| crystal | space group | method | result |
|---|---|---|---|
| Mg6InSn5 | Immm | r2SCAN meta-GGA | stiffness coefficient c44 11.2 GPa; stiffness coefficient c55 18.9 GPa; stiffness coefficient c66 11.6 GPa |
| Cs5RbI6 | C2/m | r2SCAN+rVV10 | stiffness coefficient c44 9.9 GPa; stiffness coefficient c55 9.9 GPa; stiffness coefficient c66 5.9 GPa; stiffness coefficient c15 -5.7 GPa; stiffness coefficient c25 5.7 GPa; stiffness coefficient c35 0.0 GPa |